{"formula": "monoclinic CaMgCu4Si2Se6Te2", "sg": "Cm", "xc": "PBEsol", "V/N [Å^3/atom]": 23}
{"formula": "tetragonal SrAu2ZnSn", "sg": "I-4m2", "case": "(100)-oriented surface, 8.8 Å film", "xc": "PET-OMAD-S (machine-learned potential)", "surface energy σ [J/m2]": 0.8}
{"formula": "HfSe3", "sg": "P21/m", "case": "Ni substituting for Se (site 1 of 3), 1 in 24", "xc": "r2SCAN+rVV10", "substitutional energy [eV]": 1.1}
{"formula": "CaLa13Zr2", "sg": "P4/mmm", "case": "far pair", "xc": "HSEsol", "remark": "doubtful: it includes the strain energy of another functional's geometry", "pair interaction energy E_int (negative values indicate attraction) [eV]": -0.168}
{"formula": "tetragonal strontium molybdate(VI)", "case": "substitutional Ba on the Sr site (Ba_Sr), 1 in 8", "xc": "r2SCAN+D3(BJ)", "computed maximum bandgap in the neighbourhood of the Fermi energy [eV]": 4.190, "computed energy of the lowest unoccupied state relative to the highest occupied state [eV]": 4.190}
{"formula": "tetragonal Cd2OSe", "sg": "I-42d", "xc": "TASK", "computed maximum bandgap in the neighbourhood of the Fermi energy [eV]": 1.096, "computed energy of the lowest unoccupied state relative to the highest occupied state [eV]": 1.096}
{"formula": "Ca3Y", "sg": "P4/nmm", "case": "neutral Ca vacancy (site 1 of 3), 32-atom cell, Ca-rich", "xc": "r2SCAN+SOC", "remark": "doubtful: it includes the strain energy of another functional's geometry", "E_form [eV]": 1.3}
{"formula": "cubic ScHfIrRh", "sg": "F-43m", "case": "neutral Rh vacancy defect (Vac_Rh), 32-atom cell", "xc": "r2SCAN", "mean density of states in a window of roughly ±0.4 eV centred on E_F [states/eV per atom]": 0.527}
{"formula": "tetragonal Ta4Ir5", "sg": "I4/mmm", "case": "substitutional Cu on the Ir site (Cu_Ir) (next to 6 Ir and 6 Ta), 1 in 15", "xc": "PET-OMAD-S (machine-learned potential)", "substitutional energy [eV]": 1.4}
{"formula": "BaSrCaTaO6", "sg": "Cm", "xc": "r2SCAN", "mean density of states in a window of roughly ±0.4 eV centred on E_F [states/eV per atom]": 0.880}
{"formula": "rhombohedral MgLa2SiO6", "sg": "R-3", "case": "substitutional Ga on the Mg site (Ga_Mg), 1 in 7", "xc": "r2SCAN+rVV10", "substitutional energy [eV]": 4.8}
{"formula": "tetragonal MgGa2SnN4", "sg": "I-42m", "xc": "LDA", "computed maximum bandgap in the neighbourhood of the Fermi energy [eV]": 1.228, "computed energy of the lowest unoccupied state relative to the highest occupied state [eV]": 1.228}